[HSEsol] IrRuSi2Sr (1 0 0) (I-4m2), film thickness 10.4 Å (remark: doubtful: it includes the strain energy of another functional's geometry): surface energy γ = 2.09 J/m^2
[PBEsol] CoPt3 (10-10) (R-3m), film thickness 7.8 Å: surface energy γ = 2.25 J/m^2